First-principles data

Q: What does r2SCAN+D3(BJ) give for a free-standing 2D crystal of tolbachite (CuCl2) (2 layers thick)?
A: The mean nearest-neighbor separation is 2.277 Å, the thickness t measured between outermost atomic centres is 8.485 Å and the mean interlayer d-spacing is 5.755 Å.

Q: What does r2SCAN meta-GGA give for a (0001) slab of hcp Ba (thickness t = 7.1 Å)?
A: The mean nearest-neighbor separation is 4.387 Å, the slab thickness between the outermost nuclei is 3.531 Å and the shortest interatomic contact is 4.387 Å.

Task: estimate the HSE06 hybrid DFT result for a (110) slab of ZnFrI3 (Cmc21) (thickness t = 14.5 Å).
Answer: mean nearest-neighbor separation 2.872 Å, slab thickness between the outermost nuclei 13.52 Å and shortest interatomic contact 2.561 Å

Q: What does r2SCAN meta-GGA give for a (001) slab of NiMgO3 (Pnma) (thickness t = 7.3 Å)?
A: The mean nearest-neighbor separation is 1.867 Å, the slab thickness between the outermost nuclei is 6.522 Å and the shortest interatomic contact is 1.766 Å.